Calculated properties

According to GGA-PBEsol, BaPd$_{2}$In$_{2}$ (P4/nmm, No. 129) (wavelength: 532, thickness: 10) has a lowest principal plasma energy of 3.12 eV, a reflectivity at 532 nm of 61 %, a quasi-static Q$_{LSPR}$ (−ε$_{1}$/ε$_{2}$) at 532 nm of 0.94, a CIE L* of 83, an a* (redness/greenness) of 0.00 and a CIE b* of 20. At the r2SCAN+rVV10 level, Cs$_{2}$LiAlAs$_{2}$ (Ibam, No. 72) shows an atomic volume of 28 A^3/atom. At the r2SCAN meta-GGA level, CaZnNI (P63mc) shows an atomic volume of 20 A^3/atom. According to r2SCAN meta-GGA, TaPtSi (Pnma, No. 62) has an atomic volume of 15 A^3/atom.